{"compound": "PbHg2ZnTe4", "space_group": "R3m", "method": "PBEsol0", "remark": "doubtful: differences from other cells or methods may come from unequal k-meshes, smearings or other settings", "calculated smallest valence-to-conduction band gap at the same k-point [eV]": 1.504}
{"compound": "GaSbSe", "space_group": "Cm", "method": "DD-RSH-CAM", "calculated smallest valence-to-conduction band gap at the same k-point [eV]": 2.197}